First-principles data

crystal & space group & case & theory & result \\
\hline
Ru-Ni-Cu-Al compound Ru2Ni2CuAl5 & P2/m, No. 10 & +2.4% uniaxial strain along [001], other dimensions held & rev-vdW-DF2 & density of states within about 0.2 eV of the Fermi level 0.354 states/eV per atom \\
Pd2Ni2GeSi3 & Pm, No. 6 & +1% biaxial strain in the (001) plane & optB86b-vdW & density of states within about 0.2 eV of the Fermi level 0.288 states/eV per atom \\
Nb-W compound Nb2W5 & C2/m, No. 12 & -1% uniaxial strain along [100] & DFT (r2SCAN) & density of states within about 0.2 eV of the Fermi level 0.403 states/eV per atom; energy relative to the unstrained cell 1.586 meV/atom; uniaxial stress, positive in tension -3.177 GPa \\
tungsten monophosphide (WP) & P-6m2, No. 187 & +1.5% biaxial strain in the (0001) plane & DFT (PBEsol) & density of states within about 0.2 eV of the Fermi level 0.415 states/eV per atom; mean Fermi velocity 6.396 10⁵ m/s; energy relative to the unstrained cell 7.924 meV/atom; mean in-plane stress, positive in tension 5.801 GPa \\
ZrTiSi2 (zirconium titanium silicide) & Pmn21, No. 31 & -4.5% biaxial strain in the (001) plane & PW91 & density of states within about 0.2 eV of the Fermi level 0.336 states/eV per atom \\
BiRuO3 (bismuth ruthenium oxide) & R3m, No. 160 & - & r2SCAN+rVV10 & density of states within about 0.2 eV of the Fermi level 0.328 states/eV per atom; spin polarisation near the Fermi level -98.00 %; largest spin moment on one atom 0.794 μB \\
Cu3Se2 & P-421m & +6.75% shear strain between [001] and [110] & LAK & density of states within about 0.2 eV of the Fermi level 0.766 states/eV per atom \\
Ru2GeSi & Pmn21, No. 31 & - & DFT (LDA) & density of states within about 0.2 eV of the Fermi level 0.709 states/eV per atom \\